First-principles data

compound; case; method; remark; result
silicon (100)-(2×1) with a single fluorine on each dimer atom; etch step (*Si)2(*SiF)Si• + CH3F(g) → (*Si)2(*SiF)SiF + CH3(g) (the dangling bond taking F from CH3F), 1.18 nm² cell; HSE06-D3(BJ)//r²SCAN+rVV10 with a CCSD(T) cluster correction; not checked against measurements; "adsorption energy before reaction (negative if bound) -0.38 eV; reaction energy (from the separated reactants to the separated products) -0.88 eV; reaction energy (from the separated reactants to the adsorbed products, before desorption) -1.02 eV; desorption energy of the gaseous product 0.14 eV"
α-cristobalite SiO2(101) with 4.9 single silanols per nm²; reaction OH* + CF3COOH → O2CCF3* + H2O (surface group's replacement), 1.63 nm² cell; ωB97M-V//r²SCAN+rVV10; not checked against measurements; "adsorption energy before reaction (negative if bound) -0.85 eV; reaction energy (from the separated reactants to the separated products) 0.08 eV; reaction energy (from the separated reactants to the separated products, at the best site found) -0.01 eV; reaction energy (from the separated reactants to the adsorbed products, before desorption) -0.45 eV; desorption energy of the gaseous product 0.53 eV"